Computed values

At the PBE0-D3(BJ) level, the gas-phase reaction WPhF5 → WF5 + Ph shows a r(W-C), leaving ligand, reactant geometry of 2.102 Å, a total Wiberg-Mayer bond order to the leaving ligand of 0.86, a compliance-based force constant of the bond that breaks of 253 N/m, a total Bader charge of the departing ligand in the reactant complex of -0.25 e and an electronic dissociation energy to frozen fragments of 352 kJ/mol.